{"compound": "β-Ga₂O₃", "system": "V_Ga–S_O complex, on the 4-fold O-coordinated Ga site (mean Ga–O 1.84 Å) and the 4-fold Ga-coordinated O site (mean O–Ga 2.01 Å), magnetic moment 1 μB in the +2 charge state and 0 μB in the +1 state, metastable configuration for charges +2 and +1", "method": "r²SCAN", "remark": "it has rearranged away from the named sites; one charge is never the lowest (negative U); the same atoms are lower as another defect", "ΔQ (+2/+1) [amu^½ Å]": 2.56, "maximum ionic displacement between the +2 and +1 charge states [angstrom]": 0.16}
{"compound": "an antiparallel bilayer of Bi2Se3 sliding from AbCaB CbAcB to AbCaB AcBaC stacking", "system": "sites lettered from the bottom, anions in capitals", "method": "optB86b-vdW", "remark": "not checked against measurements; sensitive to the choice of valence shells", "Frenkel-Kontorova shear soliton energy [eV/nm]": 0.867, "tensile DW energy (FK model) [eV/nm]": 1.436, "tensile soliton width (Frenkel-Kontorova model) [nm]": 5.46}
{"compound": "bare Ag(111)", "system": "ordered monolayer of the thiol C11H24OS (R-SH → RS* + ½ H2, R = 11-hydroxyundecyl), 4.63 molecules per nm², 1 per cell", "method": "BEEF-vdW on rev-vdW-DF2 geometries", "remark": "not checked against measurements", "work function of the bare surface [eV]": 4.65}
{"compound": "strontium- and titanium-codoped wurtzite GaN, with 25% and 25% of cation sites occupied, respectively", "system": "zero external stress, random alloy modelled by one Ga₂₄Sr₁₂Ti₁₂N₄₈ SQS", "method": "HSE06", "remark": "not checked against measurements", "longitudinal bulk acoustic wave velocity along the c axis, open circuit [km/s]": 6.43}
{"compound": "bare Mo(110)", "system": "band of the torsion of CH3 bonded to three Mo (mixed with the rock of CH3 bonded to three Mo; one mode per cell) at the reacting site before the step Me* + H* → CH4 (earlier: CH4 dissociates at a bond to H), 1.1 nm² cell", "method": "PBEsol", "remark": "not checked against measurements", "IR intensity per cell from the dynamic dipole normal to the surface [km/mol]": 0.0}
{"compound": "In₂O₃ in the amorphous state", "system": "reaction In-O + NH3 → In-NH2 + H-O of one molecule with one In-O bond, one 2.15 Å bond taken as a low-product site, its attacked In bound to 6 O and its leaving O bound to 4 In at 95°, 103° and 124° to the bond", "method": "r²SCAN on r²SCAN+rVV10 geometries", "remark": "not checked against measurements; a learned potential made the glass; the search is unsure in glasses with a metal", "energy of the pre-reaction complex relative to the gas-phase molecule and the bare glass [eV]": 1.17}
{"compound": "a-GaZnO (Ga:Zn = 1:2)", "system": "O atom (bonded to 4 Zn; 2.67 Å from the defect) at an O vacancy (charge +2; the missing O was bonded to 1 Ga and 3 Zn; nearest metals Zn at 2.1 Å, Zn at 2.3 Å, Zn at 2.5 Å, Ga at 3.1 Å and Zn at 3.3 Å)", "method": "r²SCAN", "remark": "such values missed their lab check; a learned potential made the glass; includes a lasting rearrangement of the glass", "¹⁷O C_Q [MHz]": 3.73, "quadrupole asymmetry parameter η": 0.10}
{"compound": "the reaction BH2OC(CH3)(CHC(CH3)(O))* → acac* + BH2* on Ir(100)", "system": "acac: acetylacetonate", "method": "harmonic transition-state theory on RPBE//rev-vdW-DF2", "remark": "a bond is so stretched that an adsorbate may be little more than its pieces; a lower, chelated state may have been missed; the barrier may be far too high, as the path may not begin at the reactant's lowest pose; a reactant or product has no intact minimum; further bonds break past the saddle", "log10 of the rate constant of the forward reaction in s⁻¹ at 200 °C": 1.5, "log10 of the rate constant of the forward reaction in s⁻¹ at 300 °C": 3.6, "log10 of the rate constant of the forward reaction in s⁻¹ at 400 °C": 5.1}